First-principles data

Compound	System	Theory	Remark	Position of the +2/+1 level above the valence-band top of orthorhombic Hf0.5Zr0.5O2 [eV]
interface-adjacent O vacancy for o-Hf0.5Zr0.5O2(100) on a-Al2O3	3-coordinated site (all Al) in amorphous Al2O3, 5.1 Å away from interface 1	DFT (r2SCAN)	one site in one model; a metastable level in HSE06; a nearby site is lower; a lower state of another sort isn't counted; a lower structure may be missing; the same calculation in HSE06 missed its lab check	3.86